Simulation summary

r2SCAN meta-GGA run on amorphous In-Ga oxide (In:Ga = 2:1), O atom (bonded to 1 In and 2 Ga; 3.09 Å from the defect) at an O vacancy (charge +2; the missing O was bonded to 1 In and 2 Ga; nearest metals Ga at 2.1 Å, In at 2.2 Å, Ga at 2.6 Å, Ga at 2.8 Å and In at 3.6 Å) (remark: not checked against measurements; a learned potential made the glass; includes a lasting rearrangement of the glass; without the cell's charged background, about 0.2 eV higher per unit of positive charge; with the core hole its sign may differ) finished: initial-state O 1s binding-energy shift (relative to its element's mean in the defect-free film) = -0.22 eV, initial-state O 1s binding-energy shift (relative to the same atom without the defect) = 0.34 eV